With r2SCAN, we obtain for the (1 1 0) face of cattierite (CoS2) a work function Φ of 5.4 eV.
Calculations on the (01-12) face of ScNiBe2 (No. 166) (spin polarisation off) with r2SCAN yield a work function Φ of 3.7 eV.
With r2SCAN, we obtain for the (1 0 0) face of CaFe2Ge2 (No. 12) a work function Φ of 2.4 eV.
Calculations on the (11-20) face of InSn3Sb (No. 160) with r2SCAN+rVV10 yield a work function Φ of 4.4 eV.
Calculations on the (1 0 2) face of NaIn3 (No. 62) with r2SCAN yield a work function Φ of 3.4 eV.
With r2SCAN, we obtain for the (0001) face of Nb3V2N6 (No. 193) a work function Φ of 3.6 eV.
With r2SCAN, we obtain for the (2 1 1) face of ScPtZn2 (No. 225) a work function Φ of 4.1 eV.
With r2SCAN+rVV10, we obtain for the (2 0 -1) face of HfTiMnNiSi2 (No. 11) a work function Φ of 3.5 eV.
Calculations on the (1 0 2) face of Mn2CuAl (No. 123) with r2SCAN yield a work function Φ of 4.3 eV.
Calculations on the (0001) face of Sc2Cr3O12 (No. 147) with r2SCAN yield a work function Φ of 4.3 eV.
Calculations on the (1 2 1) face of YFe4Si2 (No. 58) with r2SCAN yield a work function Φ of 4.1 eV.
Calculations on the (110) surface of MnCo2P (Fm-3m) with r2SCAN yield a work function Φ of 4.5 eV.
Calculations on the (0 0 1) face of Ga2Ge2Te (No. 141) with r2SCAN yield a work function Φ of 4.7 eV.
Calculations on the (3 1 1) face of MoMn (No. 227) with PBEsol yield a work function Φ of 4.2 eV.
With r2SCAN, we obtain for the (10-11) face of CoTe (No. 194) a work function Φ of 4.9 eV.
Calculations on the (2 2 1) face of FeIr3 (No. 221) with r2SCAN yield a work function Φ of 5.0 eV.
With r2SCAN, we obtain for the (10-10) face of hexagonal Laves phase HfFe2 a work function Φ of 3.9 eV.
Calculations on the (1 1 0) face of tetragonal Mo5Si3 (No. 140) with r2SCAN yield a work function Φ of 4.8 eV.
With r2SCAN+rVV10, we obtain for the (1 0 1) face of CaHgGe (No. 62) a work function Φ of 3.5 eV.
With PBEsol, we obtain for the (1 1 1) face of ScV4Pt5 (No. 83) a work function Φ of 4.2 eV.
With r2SCAN, we obtain for the (110) surface of Zn2RhO4 (Imma) a work function Φ of 5.4 eV.
With r2SCAN, we obtain for the (10-12) face of Zr5Pt3C (No. 193) a work function Φ of 4.0 eV.
With r2SCAN, we obtain for the (111) surface of Pd3Se4 (Fd-3m) a work function Φ of 5.0 eV.
With r2SCAN, we obtain for the (11-23) face of MgVMo3N6 (No. 162) a work function Φ of 4.7 eV.
With PBEsol, we obtain for the (0 1 0) face of Ti4O (No. 64) a work function Φ of 3.7 eV.
With r2SCAN, we obtain for the (1 0 0) face of YRhSb (No. 62) a work function Φ of 2.5 eV.
Calculations on the (1 0 1) face of Mn2Ir (No. 139) with r2SCAN yield a work function Φ of 4.2 eV.
With r2SCAN, we obtain for the (231) surface of WNi4 (I4/m) (no spin) a work function Φ of 4.8 eV.
Calculations on the (21-30) surface of Ti2Pb (P63/mmc) with r2SCAN yield a work function Φ of 4.1 eV.
Calculations on the (1 0 3) face of MnFePd2 (No. 123) with r2SCAN yield a work function Φ of 4.5 eV.
Calculations on the (2 1 1) face of CoB (No. 62) (spin polarisation off) with r2SCAN yield a work function Φ of 5.1 eV.
Calculations on the (3 1 1) face of Heusler Co2MnSb with r2SCAN yield a work function Φ of 4.2 eV.